ruthenium diboride (RuB2) (Pmmn), ε = -2.4% along [100], all other strain components zero by PET-MAD-S 1.6 (machine-learned potential) (remark: without LO-TO splitting) => highest Γ-point phonon frequency 837 cm-1